{"compound": "Sc2HfSi", "space_group": "I41", "method": "r2SCAN", "magnetization M [μB per atom]": 0.00}
{"compound": "monoclinic Ti2NbO5", "space_group": "C2, monoclinic", "method": "r2SCAN+U", "magnetization M [μB per atom]": 0.00}
{"compound": "orthorhombic In3Al2N5", "space_group": "Pna21, orthorhombic", "method": "r2SCAN", "magnetization M [μB per atom]": 0.00}
{"compound": "monoclinic BaNi2Al", "space_group": "C2/m, monoclinic", "method": "r2SCAN", "remark": "the magnetic order is undecided", "magnetization M [μB per atom]": 0.00}
{"compound": "YMn2Al2B", "space_group": "P4/mmm", "method": "r2SCAN", "remark": "the magnetic order is undecided", "magnetization M [μB per atom]": 0.00}
{"compound": "Ga3Ge2", "space_group": "C2/c", "method": "r2SCAN", "magnetization M [μB per atom]": 0.00}
{"compound": "monoclinic SbBSeS3", "space_group": "P21/c, monoclinic", "method": "r2SCAN+rVV10", "magnetization M [μB per atom]": 0.00}
{"compound": "orthorhombic CuInGe2P4", "space_group": "Pmn21, orthorhombic", "method": "r2SCAN+rVV10", "magnetization M [μB per atom]": 0.00}